GaPt2Fe (space group I4/mmm), -1% uniaxial strain along [001] / DFT-PBEsol / average Poisson strain: 0.359 %
AgPd4Re (space group Pmmm) / DFT-PBEsol / theoretical band gap: 0.00 eV
Co6PtNi (space group C2/m) / DFT-PBEsol / longitudinal sound speed in the polycrystalline material: 5.884 km/s / transverse sound velocity v_t of the polycrystalline aggregate: 3.161 km/s / Debye temperature (elastic): 471.2 K
Cd6PbZn3S2Te8 (space group P1) / DFT-HSE06 / theoretical smallest valence-to-conduction band gap at the same k-point: 1.596 eV